First-principles data

Calculations on the (100) facet of Ni3Fe (No. 139) (3.5 Å thick film) with GGA-PBEsol yield a work function of 4.55 eV.

With GGA-PBE, we obtain for a (001)-oriented film of Ta2NbSi6 (film thickness ca. 13 Å, {0001} surface in the underlying hexagonal setting, Mo substitution at the outermost Ta positions) a work function of 4.44 eV.

Calculations on the (100) facet of Co2NiSi6 (No. 71) (5.7 Å thick film) with GGA-PBE yield a work function of 4.88 eV.

With GGA-PBE, we obtain for the (010) surface of ZrTa2C3 (Pmmn) (6.8 Å film) a work function of 3.42 eV.

With LDA, we obtain for a free-standing 2D crystal of Ge2S2TeSe (remark: doubtful) a work function of 5.09 eV.

Calculations on the (100) facet of BiCuSeO (No. 129) (5.8 Å thick film) with PW91 yield a work function of 3.88 eV.

Calculations on the (100) facet of ordered Ta0.5Nb0.5 (No. 11) (8.4 Å thick film) with GGA-PBEsol yield a work function of 4.00 eV.

With GGA-PBE, we obtain for the (001) facet of WMo2Si6 (No. 21) (6.5 Å thick film) a work function of 4.23 eV.

Calculations on a free-standing 2D crystal of TiPtSe3Te (No. 8) (1 ML) with rev-vdW-DF2 (remark: doubtful) yield a work function of 4.56 eV.

In the lab, Ti (P63/mmc) shows a work function of 4.3 eV (typical literature value). With WC, we obtain for the (11-20) facet of α-titanium (No. 194) (8.8 Å thick film) a work function of 3.29 eV.

Calculations on the (001) facet of orthorhombic nickel monogermanide (No. 62) (8.6 Å thick film) with LDA yield a work function of 4.75 eV.

With GGA-PBEsol, we obtain for the (010) facet of CaHfPt2 (No. 38) (10.1 Å thick film) a work function of 2.96 eV.